{"compound": "MgIn2TiN4 (magnesium indium titanium nitride)", "space_group": "P-6m2", "system": "(11-20) slab, 7.0 Å film", "method": "PBE", "E_vac − E_CBM [eV]": 3.85}
{"compound": "rhombohedral tungsten disulfide", "system": "nanosheet, 2 layers", "method": "r²SCAN+rVV10", "remark": "doubtful", "E_vac − E_CBM [eV]": 3.90}
{"compound": "WSeTe", "space_group": "P63mc", "system": "sheet, 2 layers", "method": "HSE06@PBE", "remark": "doubtful", "E_vac − E_CBM [eV]": 4.24}
{"compound": "CdZnSe2 (cadmium zinc selenide)", "space_group": "R3m", "system": "(11-20) slab, 12.6 Å film", "method": "PBE", "E_vac − E_CBM [eV]": 4.37}
{"compound": "SrPbF4 (strontium lead fluoride)", "space_group": "R-3m", "system": "(11-20) slab, 8.3 Å film", "method": "HSE06@PBE", "E_vac − E_CBM [eV]": 1.07}
{"compound": "InGa2P3 (indium gallium phosphide)", "space_group": "Imm2", "system": "(100) slab, 7.9 Å film", "method": "PBEsol", "E_vac − E_CBM [eV]": 4.11}
{"compound": "Mo4SeS3Te4", "system": "nanosheet", "method": "HSE06", "remark": "doubtful", "E_vac − E_CBM [eV]": 4.43}
{"compound": "brookite TiO2", "space_group": "Pbca", "system": "(010) surface, 13.9 Å film", "method": "HSE06", "E_vac − E_CBM [eV]": 5.11, "lab value": "TiO2 (phase not stated): electron affinity 3.9 eV"}
{"compound": "YOI (yttrium oxyiodide)", "space_group": "P4/nmm", "system": "nanosheet, 1 layer", "method": "vdW-DF-C09", "E_vac − E_CBM [eV]": 2.83}
{"compound": "SnPtS4 (tin platinum sulfide)", "space_group": "P2/m", "system": "nanosheet, 2 layers", "method": "LDA", "E_vac − E_CBM [eV]": 4.93}
{"compound": "Ba3P4 (barium phosphide)", "space_group": "Fdd2", "system": "(010) slab, 18.3 Å film", "method": "r2SCAN", "E_vac − E_CBM [eV]": 2.25}
{"compound": "SC16 aluminum arsenide", "system": "(001) slab, 3.5 Å film", "method": "LDA", "E_vac − E_CBM [eV]": 3.97, "lab value": "AlAs (F-43m): electron affinity 3.5 eV (approximate value)"}